DFT results

- Pb₃HfNb₂O₉ (space group Cmmm, orthorhombic), biaxial ε_∥ = -1%, (001) plane: DFT-r2SCAN density of states within about 0.4 eV of the Fermi level 0.304 states/eV per atom, energy relative to the unstrained cell 3.410 meV/atom, mean in-plane stress, positive in tension -4.031 GPa